First-principles data

| Crystal | Space group | System | Theory | Remark | Result |
|---|---|---|---|---|---|
| [La(OH)2(H2O)6]+ in water | - | square antiprism, S = 0 | B3LYP-D4/C-PCM with 12 explicit outer waters | - | mean bond length from La to hydroxide 2.486 Å; mean bond length from La to water 2.698 Å; mean number of hydrogen bonds donated to the outer waters 11.5; mean number of hydrogen bonds accepted from the outer waters 8 |
| zinc-blende InP | F-43m | vacancy of In, net spin 2 μB at charge -1 and 1 μB at charge -2 | HSE06 hybrid DFT | the same atoms are lower as another defect; the spin is unsure; such energies were too low in their lab check | vertical emission energy if radiative (electron capture at charge -1) 0.28 eV; vertical photoionization energy (hole release from charge -1) 1.07 eV |